MnAl3 [P-1], (010) surface by r²SCAN → surface energy 1.17 J/m2